DFT results

Q: What does BLYP give for Hf replacing Zr in Al6MoZr in P4/mmm (on 1 of 4 sublattice sites)?
A: The density of states within about 0.4 eV of the Fermi energy is 0.394 states/eV per atom.

Q: What does v2-sregTM give for yttrium disilicide (YSi2) in P6/mmm?
A: The density of states within about 0.4 eV of the Fermi energy is 0.523 states/eV per atom.

Q: What does DFT-PBEsol give for a neutral V-on-Pt antisite (site 1 of 4) in VFe2Pt9 in P4/mmm (48-atom cell) (remark: doubtful)?
A: The density of states within about 0.4 eV of the Fermi energy is 1.065 states/eV per atom, the spin polarization around the Fermi energy is -26.86 %, the net spin magnetisation per cell is 36.12 μ_B and the largest local magnetic moment (spin contribution) is 3.318 μ_B.

Task: estimate the SG4 result for Cd replacing In in Ga2In4PdLa in P4/mmm (on 1 of 16 sublattice sites).
Answer: density of states within about 0.4 eV of the Fermi energy 0.299 states/eV per atom

Q: What does DFT-PBEsol give for Zn8IrMg3 in P3m1?
A: The density of states within about 0.4 eV of the Fermi energy is 0.267 states/eV per atom.

Q: What does DFT-PBEsol give for Te replacing Se in La2AsSe in P4/mmm (on 1 of 8 sublattice sites)?
A: The density of states within about 0.4 eV of the Fermi energy is 0.390 states/eV per atom.

Task: estimate the optB86b-vdW result for Ni20Fe3B6 in Fm-3m.
Answer: density of states within about 0.4 eV of the Fermi energy 0.775 states/eV per atom, spin polarization around the Fermi energy -26.19 % and largest local magnetic moment (spin contribution) 3.042 μ_B

Task: estimate the DFT-PBEsol result for Ti5Se4 in I4/m.
Answer: density of states within about 0.4 eV of the Fermi energy 0.739 states/eV per atom

Q: What does DFT-PBEsol give for Au6MgCu7 in Amm2?
A: The density of states within about 0.4 eV of the Fermi energy is 0.296 states/eV per atom and the maximum zone-centre phonon frequency ω_max of the modelled cell is 298.5 cm⁻¹.

Q: What does DFT (r2SCAN) give for Sr replacing Ba in AgAuMg2Ba in I4mm (on 1 of 5 sublattice sites)?
A: The density of states within about 0.4 eV of the Fermi energy is 0.494 states/eV per atom.

Task: estimate the hybrid DFT (HSE06) result for V9Mo2 in C2/m.
Answer: density of states within about 0.4 eV of the Fermi energy 0.938 states/eV per atom

Task: estimate the vdW-DF-cx result for a neutral vacant Zn site in Al2Zn4Ca in I4/mmm (supercell of 28 atoms).
Answer: density of states within about 0.4 eV of the Fermi energy 0.348 states/eV per atom

Q: What does HSEsol give for Rh replacing Si in diplatinum silicide (Pt2Si) in I4/mmm (on 1 of 8 sublattice sites)?
A: The density of states within about 0.4 eV of the Fermi energy is 0.355 states/eV per atom.

Q: What does vdW-DF3-opt2 give for Ir2Rh3Pt2 in P-1?
A: The density of states within about 0.4 eV of the Fermi energy is 1.361 states/eV per atom.

Q: What does hybrid DFT (HSE06) give for a neutral In vacancy in PdAuAgIn in P42/mmc (32-atom cell)?
A: The density of states within about 0.4 eV of the Fermi energy is 0.285 states/eV per atom.

Task: estimate the DFT-PBEsol result for Pt9InSn2 in P4/mmm.
Answer: density of states within about 0.4 eV of the Fermi energy 0.444 states/eV per atom

Task: estimate the r2SCAN+rVV10 result for PtTa2Se6 in C2/m.
Answer: density of states within about 0.4 eV of the Fermi energy 0.152 states/eV per atom

Task: estimate the vdW-DF result for Hf replacing Y (next to 6 S) in Y6Se2S3 in C2/m (on 1 of 18 sublattice sites).
Answer: density of states within about 0.4 eV of the Fermi energy 0.632 states/eV per atom

Q: What does DFT-PBEsol give for Pd2PtTi in P4/mmm (remark: doubtful: the average over energy may be far from the value at the Fermi level itself, and can even change the other way)?
A: The density of states within about 0.4 eV of the Fermi energy is 0.696 states/eV per atom.

Task: estimate the DFT (LDA) result for Ir5Nb3 in Amm2.
Answer: density of states within about 0.4 eV of the Fermi energy 0.688 states/eV per atom

Q: What does DFT (r2SCAN) give for neutral Rh on the Ge site in GaRh2CaGe in I4mm (supercell of 25 atoms)?
A: The density of states within about 0.4 eV of the Fermi energy is 0.436 states/eV per atom.

Q: What does hybrid DFT (HSE06) give for Cu substituting for Pd (next to 2 Ga, 8 Pd and 2 Zr) in ZrPd6Ga in P4/mmm (1 in 24) (remark: doubtful)?
A: The density of states within about 0.4 eV of the Fermi energy is 0.169 states/eV per atom.

Q: What does DFT-PBEsol give for Ni5Pt5Co2 in C2/m?
A: The density of states within about 0.4 eV of the Fermi energy is 1.304 states/eV per atom, the spin polarization around the Fermi energy is -37.60 % and the largest local magnetic moment (spin contribution) is 1.897 μ_B.

Q: What does HSE12s give for Sb replacing Ge in A15 V3Ge (on 1 of 8 sublattice sites) (remark: doubtful: the cell isn't fully relaxed)?
A: The density of states within about 0.4 eV of the Fermi energy is 0.811 states/eV per atom.